[PBEsol] marcasite-type ruthenium diarsenide (space group Pnnm), -1.5% uniaxial strain along [010] (remark: without LO-TO splitting): top zone-centre optical mode = 313 1/cm
[PET-OMAD-S (machine-learned potential)] YInSc2Al2N6 (space group C2), +0.8% uniaxial strain along [010]: strain energy = 0.706 meV per atom, uniaxial stress (+ tensile, − compressive) = 2.604 GPa